Calculated properties

PBEsol+D3(BJ) predicts that the (11-20) surface plane of BiSb (R3m) (11.2-Å-thick slab) has a surface energy of 0.8 J/m2.
PBE+D3(BJ) predicts that a two-dimensional crystal of InGaSe2 (R3m) (thickness of 3 layers) (remark: doubtful) has an ionisation energy of 5.7 eV.
PBE+D3(BJ) gives TiSnS4 (P-3m1) a unit cell dimension a of 3.531 angstrom and a c-axis length of 11.35 angstrom.
DFT (LDA) gives MgGe3O4 (Amm2) a mean atomic volume of 14 Å3/atom.
DFT-PBE predicts that the (010) surface plane of SnIn (C2/m) (11.8-Å-thick slab) (remark: doubtful) has a density of states within about 0.2 eV of the Fermi energy of 0.449 states/eV per atom.
DFT-PBE gives a neutral zinc monovacancy (site 4 of 4) in CdZn4S4Se (Imm2) (30-atom supercell, referenced to the pure elements) a formation enthalpy of 4.0 eV.
DFT-PBE predicts that the (11-20) surface plane of CaEu (P-6m2) (11.7-Å-thick slab) has a nearest-neighbor distance averaged over all atoms of 3.830 angstrom, a separation of the film's two opposite outermost atomic planes of 9.983 angstrom and a closest atom–atom distance of 3.789 angstrom.
DFT (r2SCAN) gives Al2NP (P-4m2) a heat of formation of -1.0 eV per atom.
DFT (r2SCAN) gives tantalum-site molybdenum (site 2 of 2) in Ta3NbC4 (Cmmm) (site fraction 1/12) a unit cell dimension a of 6.311 angstrom, a cell parameter along the b axis of 8.922 angstrom, a c-axis length of 3.156 angstrom, a ⟨dNN⟩ (dopant site, 6-fold coordination) of 2.233 angstrom and a volume change per atom of -0.336 %.
DFT (r2SCAN) predicts that the (0001) surface plane of Ti (P6/mmm) (6.5-Å-thick slab) has a surface energy of 2.1 J/m2. In the lab, Ti (phase not stated) shows a mean surface energy of 1.69 J/m² (solid-vapor, at the melting point).
DFT (r2SCAN) gives Al2Ga2SbAs3 (Cmm2) a mh* (harmonic average over directions) of 0.169 m₀, a GH of 41.95 GPa, an aggregate Young's modulus Y (VRH) of 104.4 GPa, an energy relative to the composition-weighted average of Al4SbAs3 and Ga4SbAs3 in their P-43m forms of 3.677 meV atom⁻¹, an isotropic Poisson ratio (VRH) of 0.244 and a Vickers hardness (empirical model) of 6.334 GPa.
LAK predicts that Sb substituting for Pb in A15 Nb3Pb (Pm-3n) (1 in 8) has a density of states within about 0.4 eV of the Fermi energy of 1.011 states/eV per atom.